DFT results

TiSi3C4 (P-4m2), -1% (001) biaxial strain; r²SCAN; hole effective mass m_h* harmonically averaged over directions 0.629 m₀; total energy per atom referenced to zero strain 2.965 meV per atom; mean in-plane stress σ_∥ (positive = tensile) -3.976 GPa
cubic rubidium telluride; rSCAN (remark: doubtful); hole effective mass m_h* harmonically averaged over directions 2.458 m₀
GaInN2 (R3m); r²SCAN; hole effective mass m_h* harmonically averaged over directions 0.202 m₀
Mg2BaSb2 (P-3m1), external pressure of 3 GPa; GGA-PBEsol; hole effective mass m_h* harmonically averaged over directions 0.229 m₀
ordered Mg0.5Zn0.5O (P3m1); DFT-LDA (remark: doubtful); hole effective mass m_h* harmonically averaged over directions 0.753 m₀
magnesium orthotitanate (Fd-3m), same cell size and shape as Mg2SiO4; mBJ; hole effective mass m_h* harmonically averaged over directions 2.250 m₀
ordered ZnS0.5Te0.5 (P-4m2), +3.6% (001) biaxial strain; optB86b-vdW; hole effective mass m_h* harmonically averaged over directions 0.245 m₀
Ga3P2Sb (I-4m2); WC; hole effective mass m_h* harmonically averaged over directions 0.116 m₀
magnesium germanium nitride (P3m1), +3% (0001) biaxial strain; r²SCAN (remark: doubtful: the gap is so narrow that the bands may be inverted); hole effective mass m_h* harmonically averaged over directions 0.340 m₀
cubic boron arsenide, under biaxial strain of +3% in the (001) plane, other dimensions fixed; PBE+D4; hole effective mass m_h* harmonically averaged over directions 0.221 m₀; total energy per atom referenced to zero strain 24.43 meV per atom; mean in-plane stress σ_∥ (positive = tensile) 8.982 GPa
zinc-blende silicon carbide, under biaxial strain of +3% in the (110) plane, other dimensions fixed; GGA-PBEsol; hole effective mass m_h* harmonically averaged over directions 0.486 m₀; total energy per atom referenced to zero strain 31.44 meV per atom; mean in-plane stress σ_∥ (positive = tensile) 15.56 GPa; vs experimental value: unstrained SiC (3C, F-43m): hole mass 0.45 m_e
rock-salt BaS (Fm-3m), +1.5% biaxial strain in the (111) plane, other dimensions held; GGA-PBE; hole effective mass m_h* harmonically averaged over directions 0.547 m₀; total energy per atom referenced to zero strain 4.380 meV per atom; mean in-plane stress σ_∥ (positive = tensile) 1.329 GPa